ScGe2SbTe5 [#156], +2.25% shear strain between [11-20] and [0001] by DFT-LDA => CBM effective mass 0.40 m₀